Calculated properties

- In3GaAs4 (space group P-43m, no. 215), neutral point defect Va_In, cell size N_atoms = 32: PBE+D3 (remark: doubtful: the moment doesn't fit the electron count, so bands are partly filled on this k-mesh) net spin magnetic moment per cell 1.182 μB, maximum site-projected spin moment 0.073 μB
- antiferrodistortive strontium titanate, neutral point defect Ti_Sr, cell size N_atoms = 40: rSCAN (remark: doubtful: the moment doesn't fit the electron count, so bands are partly filled on this k-mesh) net spin magnetic moment per cell 0.621 μB, maximum site-projected spin moment 0.819 μB
- Mg3Zn2O5 (space group C2/m, no. 12), point defect Cu_Zn, substituted fraction x = 1/6: DFT-PBE net spin magnetic moment per cell 1 μB, maximum site-projected spin moment 0.699 μB
- wurtzite AlN (space group P63mc), Se substituting for N, under +0.75% of biaxial strain in the (0001) plane, 1 in 18: PBE+D3 (remark: doubtful) net spin magnetic moment per cell 0.333 μB, maximum site-projected spin moment 0.009 μB
- Cu2ZnSnS4 (CZTS) (space group I-42m, no. 121), neutral point defect Zn_Sn, cell size N_atoms = 32: DFT-PBEsol (remark: doubtful) net spin magnetic moment per cell 0.000 μB
- Ge5SiN8 (space group Pm, no. 6), neutral point defect Va_Ge (site 3 of 5), cell size N_atoms = 28: DFT-r2SCAN net spin magnetic moment per cell 4 μB, maximum site-projected spin moment 0.689 μB
- ScCu3In2O6 (space group C2/m, no. 12), neutral point defect Va_Cu (site 1 of 2), cell size N_atoms = 36: DFT-r2SCAN (remark: doubtful) net spin magnetic moment per cell 0.033 μB, maximum site-projected spin moment 0.103 μB
- monoclinic double perovskite barium neodymium niobate (space group C2/m, no. 12), point defect P_O (4-fold site), 16.7% P substitution: DFT-PBEsol (remark: doubtful) net spin magnetic moment per cell 2.106 μB, maximum site-projected spin moment 2.663 μB
- Li2TaNbO6 (space group R3, no. 146), neutral point defect Va_Li (site 2 of 2), cell size N_atoms = 40: DFT-PBEsol net spin magnetic moment per cell 1 μB, maximum site-projected spin moment 0.082 μB
- BiSb3Se3Te3 (space group Cm, no. 8), neutral point defect Va_Sb (site 1 of 3), cell size N_atoms = 30: PBE+D3(BJ) (remark: doubtful) net spin magnetic moment per cell 0.014 μB, maximum site-projected spin moment 0.001 μB
- LiBGeO4 (space group I-4, no. 82), neutral point defect Li_Ge, cell size N_atoms = 35: DFT-PBE net spin magnetic moment per cell 3 μB, maximum site-projected spin moment 0.454 μB
- chalcopyrite MgSnAs2 (space group I-42d), neutral As interstitial, 32-atom cell: DFT-HSE06 (remark: doubtful) net spin magnetic moment per cell 1 μB
- CsCNS (space group Pnma, no. 62), point defect B_C, substituted fraction x = 1/8: r2SCAN+D3(BJ) net spin magnetic moment per cell 1 μB, maximum site-projected spin moment 0.288 μB
- anatase titanium dioxide, vanadium at the Ti position, biaxial ε_∥ = +0.75% on (001), 25% V: PBE+U net spin magnetic moment per cell 1 μB, maximum site-projected spin moment 0.962 μB
- InAl5Sb6 (space group C222, no. 21), neutral point defect Va_Al (site 2 of 3), cell size N_atoms = 24: PBE+D3(BJ) (remark: doubtful) net spin magnetic moment per cell 0.000 μB, maximum site-projected spin moment 0.000 μB
- Ti2NbVO8 (space group P1), Co substituting for Ti (site 2 of 2), 1 in 6: revPBE net spin magnetic moment per cell 5.007 μB, maximum site-projected spin moment 1.763 μB
- Mo4SSe3Te4 (space group P3m1, no. 156), point defect Bi_Te (site 3 of 4), substituted fraction x = 1/12: PBE+D3(BJ) (remark: doubtful) net spin magnetic moment per cell 0.366 μB, maximum site-projected spin moment 0.059 μB
- MgZnSi2N4 (space group Pc, no. 7), point defect C_N (site 4 of 4), substituted fraction x = 1/16: revPBE+D3(BJ) net spin magnetic moment per cell 1 μB, maximum site-projected spin moment 0.319 μB
- WMo3S8 (space group P1, no. 1), point defect Sc_Mo (site 2 of 3), substituted fraction x = 1/12: DFT-PBEsol (remark: doubtful) net spin magnetic moment per cell 0.287 μB, maximum site-projected spin moment 0.042 μB
- K2GeAs2 (space group Ibam, no. 72), neutral point defect Va_As, cell size N_atoms = 30: DFT-PBEsol net spin magnetic moment per cell 1 μB, maximum site-projected spin moment 0.071 μB
- GeSi7 (space group R3m, no. 160), point defect Co_Si (site 7 of 7), substituted fraction x = 1/28: DFT-PBE (remark: doubtful: the moment doesn't fit the electron count, so bands are partly filled on this k-mesh) net spin magnetic moment per cell 0.814 μB, maximum site-projected spin moment 0.492 μB
- Al4AsPSb2 (space group Pm), Sn substituting for Sb (site 2 of 2), 1 in 8: LAK (remark: doubtful: the moment doesn't fit the electron count, so bands are partly filled on this k-mesh) net spin magnetic moment per cell 0.555 μB, maximum site-projected spin moment 0.148 μB
- ScInAlN3 (space group P3m1, no. 156), neutral point defect Va_Sc, cell size N_atoms = 24: B3LYP (remark: doubtful) net spin magnetic moment per cell 0.222 μB, maximum site-projected spin moment 0.209 μB
- In7As2Sb5 (space group R3m, no. 160), point defect Pb_In (site 4 of 7), 4.76% Pb substitution: PBE+D3 (remark: doubtful) net spin magnetic moment per cell 0.000 μB, maximum site-projected spin moment 0.000 μB
- GaAlO3 (space group R32, no. 155), point defect N_O (site 1 of 2), substituted fraction x = 1/24: LAK net spin magnetic moment per cell 1 μB, maximum site-projected spin moment 0.574 μB
- BiIn3O6 (space group R3, no. 146), neutral point defect Va_In (site 1 of 3), cell size N_atoms = 30: DFT-PBEsol (remark: doubtful) net spin magnetic moment per cell 0.009 μB, maximum site-projected spin moment 0.002 μB
- Zn4TeSe3 (space group P-43m), neutral Zn vacancy, 32-atom cell: DFT-PBE (remark: doubtful: the moment doesn't fit the electron count, so bands are partly filled on this k-mesh) net spin magnetic moment per cell 0.886 μB, maximum site-projected spin moment 0.185 μB
- Pb3ZrTi2O9 (space group Pm, no. 6), point defect Fe_Ti (6-fold site), substituted fraction x = 1/4: DFT-PBEsol net spin magnetic moment per cell 4 μB, maximum site-projected spin moment 2.767 μB
- Sc2GaAlN4 (space group I-4, no. 82), neutral point defect Va_Sc (site 2 of 2), cell size N_atoms = 32: DFT-r2SCAN (remark: doubtful) net spin magnetic moment per cell 1 μB
- Cd2Hg3Zn3S8 (space group P3m1, no. 156), point defect Au_Zn (site 2 of 3), 11.1% Au substitution: DFT-PBE (remark: doubtful: the moment doesn't fit the electron count, so bands are partly filled on this k-mesh) net spin magnetic moment per cell 0.663 μB, maximum site-projected spin moment 0.151 μB
- MgZnSe2 (space group P3m1, no. 156), neutral point defect Va_Zn (site 1 of 3), cell size N_atoms = 36: DFT-PBEsol (remark: doubtful: the moment doesn't fit the electron count, so bands are partly filled on this k-mesh) net spin magnetic moment per cell 0.626 μB, maximum site-projected spin moment 0.079 μB
- LaSc2RuO6 (space group R3, no. 146), point defect Zr_Sc (site 2 of 2), 25% Zr substitution: rev-vdW-DF2 net spin magnetic moment per cell 0.998 μB, maximum site-projected spin moment 0.534 μB